Computed values

DFT (PBEsol) predicts that monoclinic MgAlSi4 (P2/m, monoclinic) has a volume of 18.1 Å³/atom.

rev-vdW-DF2 gives a neutral vacant Nb site in hexagonal NbMoSe4 (P-6m2, hexagonal) (24-atom cell) a density of states within about 0.4 eV of the Fermi level of 0.295 states/eV per atom.

DFT-LDA predicts that the (11-20) surface of rhombohedral Al4C3 (R-3m) (8.4 Å film) has an ionization energy of 4.90 eV.

DFT (PBE) predicts that a (001)-oriented surface of diamond-cubic Ge (Fd-3m, cubic) (4.3 Å film, hydrogen-capped) has a surface energy relative to the bulk and H2 molecules of 0.590 J/m².